DFT results

[DFT (PBEsol)] Rb2CdZnF6 in Fm-3m: electron effective mass = 0.42 m_e
[TASK] ScTaO4 in I-4m2 (remark: doubtful): electron effective mass = 0.55 m_e
[DFT (PBEsol)] tetragonal C2In4SSe in No. 82: electron effective mass = 0.05 m_e
[DFT (PBEsol)] tetragonal Cd2Cl7Na3 in No. 139: electron effective mass = 0.44 m_e
[MS2] tetragonal AlB2N2P in No. 119: electron effective mass = 0.36 m_e
[DFT-LDA] CuInCl4 in I-4: electron effective mass = 0.38 m_e
[r²SCAN+rVV10] tetragonal BiGa2Rh4SbTa4 in No. 82 (remark: doubtful): electron effective mass = 0.30 m_e
[DFT-LDA] triclinic Bi2F12Mg in No. 2: electron effective mass = 0.70 m_e
[DFT-LDA] Sr3W2O9 in R-3m: electron effective mass = 0.71 m_e
[DFT (PBEsol)] orthorhombic Cd3STe4Zn2 in No. 44: electron effective mass = 0.07 m_e
[DFT-LDA] monoclinic PdS3Si in No. 12: electron effective mass = 0.49 m_e
[DFT (PBEsol)] trigonal As2MgO6 in No. 162: electron effective mass = 0.36 m_e
[DFT (r2SCAN)] monoclinic CdMgO7Zn5 in No. 8: electron effective mass = 0.20 m_e
[r²SCAN+rVV10] tetragonal AgAsBa2O6 in No. 87: electron effective mass = 2.47 m_e
[r²SCAN+D4] monoclinic Al2Bi2Ga3Sb3 in No. 5: electron effective mass = 0.02 m_e
[AM05] trigonal ordered KSe0.75S0.25 in No. 156: electron effective mass = 0.50 m_e